{"formula": "InVTe4", "sg": "P2/m", "case": "(001) biaxial strain, ε = +1.5%", "xc": "PBE+D3(BJ)", "a [Å]": 6.117, "unit-cell parameter b [Å]": 3.712, "lattice constant c [Å]": 7.343, "volumetric mass density [g/cm^3]": 6.774, "average nearest-neighbor distance [Å]": 2.726, "min. Te–1NN distance [Å]": 2.658}
{"formula": "SnSi4C5", "sg": "Imm2", "case": "(001) biaxial strain, ε = +0.5%", "xc": "DFT (PBEsol)", "a [Å]": 3.182, "unit-cell parameter b [Å]": 15.99, "lattice constant c [Å]": 4.470, "volumetric mass density [g/cm^3]": 4.252, "average nearest-neighbor distance [Å]": 1.909, "min. Sn–1NN distance [Å]": 2.111}